Computed values

Calculations on AgMgP2O7 [C2] with r²SCAN yield a largest spin magnetic moment in an atom-centered sphere of 0.48 Bohr magnetons.
Calculations on C14 TaCo2 with r²SCAN yield an electric field gradient (EFG) Vzz at tantalum nuclei of -2.61 ×10²¹ V/m², a quadrupole asymmetry parameter for tantalum of 0.00, an absolute value of eQV_zz/h at the tantalum nucleus of 200 MHz and a maximum tantalum nuclear quadrupole resonance (NQR) frequency of 42.9 MHz.
Calculations on LaCu9Ag2 [R-3m] with r²SCAN yield a compression modulus of 119 GPa.
With HSE, we obtain for CrRhCl6 [C2] a largest sphere-integrated Cr moment magnitude of 2.76 Bohr magnetons.
Calculations on Na2HTeSO5F3 [P21/c] with r²SCAN yield a C46 of 3.3 GPa.
With r2SCAN+U, we obtain for K3WF7 [Cm] a ΔE to next VB (same spin) of 0.00 eV and a splitting between the highest spin-up and highest spin-down valence states of 2.72 eV.
With r²SCAN, we obtain for WNi2Rh3 [Cmmm] an electric field gradient (EFG) Vzz at tungsten nuclei of 3.53 ×10²¹ V/m², a quadrupole asymmetry parameter for tungsten of 0.84, an electric field gradient (EFG) Vzz at nickel nuclei of -0.18 ×10²¹ V/m², a quadrupole asymmetry parameter for nickel of 0.66, an absolute value of eQV_zz/h at the nickel nucleus of 0.704 MHz and a maximum nickel nuclear quadrupole resonance (NQR) frequency of 0.377 MHz.
With r²SCAN, we obtain for BaIn3Al [I4mm] an unscreened Drude plasma energy of 3.95 eV, an unscreened plasma energy (minimum over polarisation directions) of 2.50 eV, an energy of the lowest plasmon mode of 10.80 eV, a solar-weighted absorptance of an optically thick sample of 38 %, a light transmittance τv of a 10 nm layer of 16 % and a hyperbolic bandwidth of 0.21 eV.
Calculations on Mo3O4(PO4)3 [P-1] with r2SCAN+U yield an electron density-of-states effective mass of 9.2 m₀, a CB effective density of states at 300 K of 7e+20 per cm³, a gap to the next-higher conduction band in the same spin channel of 0.16 eV, a ΔE from CBM to opposite-spin CBM of 0.08 eV, an effective mass (holes) of 4.5 m₀ and a hole density-of-states effective mass of 3.0 m₀.
With r²SCAN, we obtain for NaMo3Se3 [P6_3/m] a partial DOS of Mo 4d states at EF per eV and Mo atom of 0.021 and a partial DOS of Se 4p states at EF per eV and Se atom of 0.004.
With r²SCAN, we obtain for Ti3Cu4Zn [P4/mmm] a magnetization of 0.25 T and a spin polarization of the density of states at the Fermi level of 26 %.
Calculations on LaPdCuAu [R3m] with r²SCAN yield an E_form of -0.6 eV per atom.
Calculations on KPb2Br5 [I4/mcm] with r2SCAN+rVV10 yield an average Bader charge of K of 0.87 e, an average Bader charge of Pb of 1.19 e and an average Bader charge of Br of -0.65 e.
With r²SCAN, we obtain for Ni6RuCu [P4/mmm] a C11 of 285 GPa, a C12 of 164 GPa, a C13 of 182 GPa, a C33 of 278 GPa, a C44 of 138 GPa and a C66 of 124 GPa.
With r²SCAN, we obtain for PtAu2Zn3 [C2/c] a cell volume per atom of 15 Å³/atom.
With r²SCAN, we obtain for UCoAl [P-62m] a U local moment of 1.79 Bohr magnetons.